Computed values

Formula & Space group & System & Theory & Remark & Result \\
\hline
zinc bismuth fluoride ZnBi₂F₁₂ & - & fluorine-site oxygen (site 2 of 6) in a sheet, doped with 8.33% oxygen & HISS & - & ionization potential 12.37 eV \\
intermetallic RbNa₂Au₃Bi₂ & R3̄m, no. 166 & neutral rubidium vacancy, calculated in a cell of 32 atoms & DFT-PBEsol & - & calculated gap between filled and empty levels 0.000 eV \\
rubidium calcium chloride RbCa₂Cl₅ & Immm, no. 71 & (100) surface plane, 6.3 Å thick film & DFT-PBEsol & - & surface energy 0.33 J/m2 \\
V2O3 & C2/m & - & DFT-PBEsol & - & density of states within about 0.2 eV of the Fermi level 0.636 states/eV per atom \\
Y2O2BrI & P4mm & - & HSE06+D3 & doubtful & electron effective mass 2.42 m_e \\
silver tin antimonide AgSn₂Sb & R3̄m, no. 166 & (112̄0) surface plane, 8.4 Å thick film & r²SCAN+SOC & doubtful: it includes the strain energy of another functional's geometry & surface energy 0.44 J/m2 \\
intermetallic ScPt₁₂Sn₃ & P4/mmm, no. 123 & neutral platinum vacancy (site 1 of 5), calculated in a cell of 32 atoms & DFT-PBEsol & - & density of states within about 0.4 eV of the Fermi level 0.438 states/eV per atom \\
Pd6ZnSi & I4/mmm & (100) surface, 8.1 Å film & DFT-r2SCAN & - & mean distance to the nearest neighbour 2.547 Å; distance between the film's outermost nuclei 6.823 Å; shortest distance between two atoms 2.389 Å \\